Simulation summary

Within LAK on r²SCAN geometries, an In atom (bonded to 6 O at 2.11 to 2.56 Å) in amorphous InGaZnO4 (a-InGaZnO4) (defect-free, quenched sample 5) (remark: such values missed their lab check, which had only other elements; a learned potential made the glass) is found to have a quadrupole coupling C_Q of ¹¹⁵In of 140 MHz.